r2SCAN with independent particles and HSE06's gap run on Tl4ZnNb2O8 in C2/m finished: constringence = 14.1, difference in optical absorption threshold between polarizations = 0.53 eV, IPA optical dielectric constant = 4.45, maximum theoretical power conversion efficiency (PCE) of a solar absorber layer 500 nm thick = 1.5 %, α(589 nm) = 0.00 per μm
DFT (PBEsol) run on Sc3O4 in Fd-3m, #227, (2 1 1) face finished: γ_surf = 1.27 J m-2
hybrid DFT (HSE06) run on HgCuK2SiAs3 in Pm, #6 finished: theoretical Eg^dir = 0.73 eV, theoretical band gap with SOC = 0.69 eV
DFT (r2SCAN) run on Cu37Ga9Si6 in P3 finished: E_form = -0.04 eV per atom
DFT (r2SCAN) run on RbCo2As2 in I4/mmm finished: phonon-limited electrical resistivity at 300 K in the lowest-resistivity direction = 16.48 μΩ cm, maximum-to-minimum directional resistivity ratio = 8.04, r2SCAN electron-phonon resistivity at 77 K in the Ziman approximation = 3.55 μΩ cm, r2SCAN relative temperature coefficient of the electron-phonon resistivity, d(ln ρ)/dT, at 300 K = 0.366 % per K, Drude relaxation time at 300 K (r2SCAN) = 22.0 fs, Drude plasma frequency calculated with r2SCAN = 3.09 eV
DFT (r2SCAN) run on TiThO4 in I41/a, #88 finished: volume per atom = 13.1 Å^3/atom
DFT (r2SCAN) run on GdMgRuB6 in Pmma finished: incompressibility = 204 GPa
hybrid DFT (HSE06) run on In2BiS4 in P4/nnc, #126 finished: theoretical Eg^dir = 2.95 eV
DFT (r2SCAN) run on CuScSi2As4 in I-4, #82 finished: E_form = -0.32 eV per atom
HSEsol run on AlHg4Tl2Cl9 in P1, #1 finished: theoretical Eg^dir = 3.89 eV, theoretical band gap with SOC = 3.65 eV, density = 5.07 g/cc, energy above the convex hull of competing phases = 45 meV per atom
r2SCAN+rVV10 run on Cd5Si2As6 in P212121, #19, (0 0 1) face finished: IP = 4.61 eV
r2SCANh run on Ti2PoO6 in Pnma, #62 finished: low-frequency dielectric constant = 89.9
isotropic Eliashberg theory in r2SCAN run on TaB2 in R-3m finished: r2SCAN superconducting transition temperature from isotropic Eliashberg theory = 3.3 K
r2SCAN+U run on Nb2Hf2Cu3O12 in Pn-3, #201 finished: density = 6.97 g/cc, energy above the convex hull of competing phases = 24 meV per atom
DFT (r2SCAN) run on CuOs2Ru3V3Ge in R3m, #160 finished: density = 12.17 g/cc, energy above the convex hull of competing phases = 63 meV per atom, crystal binding energy relative to isolated atoms = 5.95 eV per atom, DOS at EF = 0.15 per eV per atom
r2SCANh run on SrCN2 in I4/mcm, #140 finished: E_form = -0.95 eV per atom; vs measured: SrCN2 (phase not stated): formation enthalpy = -72.5 kcal/mol (298 K)
DFT (r2SCAN) run on W3C2 in R-3c, #167 finished: magnetic moment = 0.00 μB per atom
DFT (r2SCAN) run on Ga2ZnGeN4 in I-42m, #121, temperature: 300 finished: κL along c at 300 K (r2SCAN-BTE) = 91.82 W/mK
hybrid DFT (HSE06) run on Ir9In7S24 in C2/m, #12 finished: theoretical band gap = 1.53 eV
hybrid DFT (HSE06) run on Ca3Hf2Ge2Mo3O20 in C2/c finished: theoretical band gap = 4.60 eV
r2SCAN+rVV10 run on Bi2NbRb7Sb2 in Pmn21, #31 finished: incompressibility = 14 GPa
r2SCAN+U run on Ti2O3 in Pbca finished: shear elastic modulus = 79 GPa, Young's modulus = 209 GPa; vs measured: Ti2O3 (R-3c): shear modulus = 94.5 GPa
r2SCAN+rVV10 run on SnFe2Nb2Te in P-4m2, #115, (1 1 2) face, ISPIN = 1 finished: workfunction = 4.17 eV
DFT (r2SCAN) run on Heusler AlZrNi2 finished: α²F-weighted log-average phonon energy from r2SCAN = 8.7 meV, clean-limit London penetration depth (r2SCAN) = 62 nm, r2SCAN superconducting coherence length in the clean limit = 37 nm, spread of SC gap Δ(k) over the FS, r2SCAN = 43 %, r2SCAN-calculated λ × mean-squared phonon energy = 159 meV²
r2SCAN+U run on Rh3Fe2NaO8 in P4332, #212, temperature: 300, grain: 50 (remark: without scattering by spins) finished: lattice thermal conductivity along the most conductive direction at 300 K (BTE, r2SCAN+U) = 29.54 W/mK, κl,avg (300 K, isotopically pure, BTE, r²SCAN+U) = 29.59 W/mK, κL along a at 300 K (BTE, r2SCAN+U) = 29.54 W/mK, lattice thermal conductivity along the b axis at 300 K (BTE, r2SCAN+U) = 29.54 W/mK, κph ∥ c (300 K, BTE, r2SCAN with Hubbard U) = 29.54 W/mK
r2SCAN+rVV10 run on Al3In4Si3O12Br in P-43n, #218 finished: volume per atom = 17.8 Å^3/atom
hybrid DFT (HSE06) run on BeZn2S3 in P-4m2, #115 finished: E_form = -1.01 eV per atom
DFT (r2SCAN) run on In4NaSe5 in I4/m, #87 finished: shear elastic modulus = 23 GPa, Young's modulus = 60 GPa
phonons alone in r2SCAN, at 300 K run on CrB-type YGe finished: electronic mean free path ℓ at T = 300 K calculated with r²SCAN = 7.5 nm
r2SCAN+rVV10 run on AlCsSb4 in Pnma, #62, (1 0 2) face (remark: perhaps lowered by a distortion) finished: γ_surf = 0.57 J m-2
a learned potential, on a structure that the potential relaxed and DFT didn't run on WTaN2 in P-6m2, #187 finished: mean atomic volume of the structure optimised with a machine-learned potential and not with DFT = 10.38 Å^3/atom, E_f (MLIP energy and geometry, not DFT-relaxed) = -0.673 eV per atom, machine-learned force field energy above the hull of competing phases (MLFF-optimised geometry, not optimised by DFT) = 135 meV per atom
DFT (r2SCAN) run on Ga4Sm9 in I4/m, #87 finished: shear elastic modulus = 26 GPa, Young's modulus = 66 GPa